Calculated properties

According to rVV10, 2H-NbS2 (P63/mmc) has a ΔH_f of -1.16 eV atom⁻¹. Experiment gives NbS2 (phase not stated) a formation enthalpy of -356 kJ/mol (298.15 K). At the PET-OMat-S (machine-learned potential) level, rock-salt GeC shows a ΔH_f of 1.20 eV atom⁻¹. According to PET-MAD-S 1.6 (machine-learned potential), an isolated sheet of ZrSeTe (R3m, No. 160) (thickness 1 layer) (remark: doubtful: it includes the strain energy of another functional's geometry) has a ΔH_f of -1.16 eV atom⁻¹. At the rev-vdW-DF2 level, CrSeTe (P3m1, No. 156) shows a ΔH_f of -0.30 eV atom⁻¹. According to DFT-PBEsol, ZrTiO4 (zirconium titanium oxide) (I-4m2, No. 119) (remark: doubtful: it includes the strain energy of another functional's geometry) has a ΔH_f of -3.31 eV atom⁻¹. Measurements on ZrTiO4 (Pbcn) find a formation enthalpy of -2024.1 kJ/mol, or -3.4964 eV/atom (298 K). At the PET-OMAD-S (machine-learned potential) level, Nb4C4N (Cm, No. 8) shows a ΔH_f of -0.31 eV atom⁻¹. At the r²SCAN+rVV10 level, Sb4SeTe5 (C2/m, No. 12) (remark: doubtful: it includes the strain energy of another functional's geometry) shows a ΔH_f of -0.16 eV atom⁻¹. According to DFT-r2SCAN, Ta4Nb2AsPC4 (Cm) has a ΔH_f of -0.26 eV atom⁻¹. According to DFT-PBE, TiMoWReS8 (Pmm2, No. 25) (remark: doubtful: it includes the strain energy of another functional's geometry) has a ΔH_f of -0.76 eV atom⁻¹. At the DFT-PBE level, CuZnSn intermetallic (Fmmm, No. 69) shows a ΔH_f of 0.04 eV atom⁻¹. At the DFT (LDA) level, a sheet of PbHgSe2 (R3m) (1 layer) shows a ΔH_f of -0.10 eV atom⁻¹. According to DFT-PBE, Li3YBi2 (P-3m1) has a ΔH_f of -0.70 eV atom⁻¹. At the DFT-PBE level, natrite (Na2CO3) (remark: doubtful: it includes the strain energy of another functional's geometry) shows a ΔH_f of -1.73 eV atom⁻¹. When Na2CO3 (C2/m) is measured, the formation enthalpy is -1127.4 kJ/mol, or -1.9475 eV/atom (298 K). According to DFT-r2SCAN, SiC (P6_3/mmc, No. 194) (remark: doubtful: it includes the strain energy of another functional's geometry) has a ΔH_f of 0.54 eV atom⁻¹. In experiments on SiC (phase not stated), the formation enthalpy is -15 kcal/mol, or -0.325 eV/atom (298 K). At the PET-OMAD-S+D3(BJ) (machine-learned potential) level, InGaP2 (indium gallium phosphide) (Amm2, No. 38) shows a ΔH_f of -0.25 eV atom⁻¹. At the DFT (LDA) level, NbWSe4 (niobium tungsten selenide) (C2/m, No. 12) (remark: doubtful: it includes the strain energy of another functional's geometry) shows a ΔH_f of -0.71 eV atom⁻¹. According to SevenNet-0 (machine-learned potential), Ga5AlSb6 (gallium aluminum antimonide) (Pm, No. 6) has a ΔH_f of -0.15 eV atom⁻¹. According to PET-MAD-S 1.6 (machine-learned potential), Sr2LaTaAs4 (strontium lanthanum tantalum arsenide) (C2/m, No. 12) has a ΔH_f of -1.18 eV atom⁻¹. According to DFT-PBEsol, Ti2PdZn (P4mm) (remark: doubtful: it includes the strain energy of another functional's geometry) has a ΔH_f of -0.42 eV atom⁻¹. According to DFT-PBEsol, NaMoSO (R3m) has a ΔH_f of -1.18 eV atom⁻¹. According to DFT-r2SCAN, Ba2RuSnO6 (barium ruthenium tin oxide) (Fm-3m, No. 225) (remark: doubtful: it includes the strain energy of another functional's geometry) has a ΔH_f of -2.18 eV atom⁻¹. According to DFT-PBE, alpha-Bi2Pd (C2/m) has a ΔH_f of -0.24 eV atom⁻¹. At the SCAN level, W2NbC3 (tungsten niobium carbide) (Cm, No. 8) (remark: doubtful: it includes the strain energy of another functional's geometry) shows a ΔH_f of -0.14 eV atom⁻¹. At the WC level, rock-salt HfC (Fm-3m, No. 225) (remark: doubtful: it includes the strain energy of another functional's geometry) shows a ΔH_f of -1.03 eV atom⁻¹. When it is measured, the formation enthalpy is -227 kJ/mol (298 K, combustion calorimetry). According to r²SCAN+rVV10, Sc2TaNbRu4Si4 (Pm, No. 6) (remark: doubtful: it includes the strain energy of another functional's geometry) has a ΔH_f of -0.82 eV atom⁻¹. According to DFT-r2SCAN, CdZnSn2O6 (cadmium zinc tin oxide) (R3, No. 146) (remark: doubtful: it includes the strain energy of another functional's geometry) has a ΔH_f of -1.66 eV atom⁻¹. At the DFT-PBE level, NiAs-type PtSn (P6_3/mmc, No. 194) (remark: doubtful: it includes the strain energy of another functional's geometry) shows a ΔH_f of -0.57 eV atom⁻¹. Experimentally, it has a formation enthalpy of -117 kJ/mol (NiAs type, 298 K). At the DFT-r2SCAN level, Hf4TiCrC2N4 (Amm2, No. 38) (remark: doubtful: it includes the strain energy of another functional's geometry) shows a ΔH_f of -1.53 eV atom⁻¹. At the PET-OMAD-S (machine-learned potential) level, Janus PtSSe (P3m1, No. 156) (remark: doubtful: it includes the strain energy of another functional's geometry) shows a ΔH_f of -0.41 eV atom⁻¹. According to PBE+D3(BJ), In2Ga4Se3S3 (Cm, No. 8) has a ΔH_f of -0.58 eV atom⁻¹. At the DFT-PBEsol level, Y6Sc4InGaN12 (C2/m, No. 12) shows a ΔH_f of -1.54 eV atom⁻¹. At the DFT-r2SCAN level, ZrSnS2Se2 (Pm, No. 6) (remark: doubtful: it includes the strain energy of another functional's geometry) shows a ΔH_f of -1.02 eV atom⁻¹.